low-density amorphous structure of InGaZnO₄ at 5.24 grams per cubic centimetre, Zn atom (bonded to 5 O; 3.84 Å from the defect) at an O vacancy (charge +2; the missing O was bonded to 2 In, 1 Ga and 1 Zn; nearest metals Zn at 1.9 Å, Ga at 2.0 Å, In at 2.3 Å, In at 3.1 Å and In at 3.6 Å) by r2SCAN (remark: not checked against measurements; a learned potential made the glass; includes a lasting rearrangement of the glass; without the cell's charged background, about 0.2 eV higher per unit of positive charge; with the core hole its sign may differ) -> initial-state contribution to the Zn 1s binding energy shift from the average over Zn atoms in the defect-free film -0.17 eV, initial-state chemical shift of the Zn 1s XPS binding energy from the same atom's defect-free value 0.16 eV